Computed values

Calculations on a Si atom (bonded to 4 Si at 2.34 to 2.36 Å; 3.0 Å from the defect's centre; 6.5 Å into the Si from the interface) at interstitial H (charge +1; 7.0 Å into the Si from the interface) in a stack of SiO2/Si(001) stack with r2SCAN ΔSCF on HSE06 geometries (remark: atoms' shifts narrowly missed their lab check; one small model of the interface; the frozen core made Si's shifts 12% too large in test molecules) yield a silicon 2p core-electron binding energy relative to its average inside the Si with the defect absent of 0.42 eV.

With LAK ΔSCF on r2SCAN geometries, we obtain for a Si atom (bonded to 3 O at 1.61 to 1.71 Å and 1 Si at 2.46 Å; 1.5 Å from the defect's centre; 3.0 Å into the amorphous SiO2 from the electrode's outer plane) at an O vacancy (3.9 Å into the amorphous SiO2 from the electrode's outer plane) in a stack of amorphous SiO2 between TiN(001) electrodes with 1.7 more O per nm² (remark: atoms' shifts narrowly missed their lab check; one small model of the interface; the frozen core made Si's shifts 12% too large in test molecules) a Si 2p CLS vs. the same atom with the defect absent of -0.78 eV.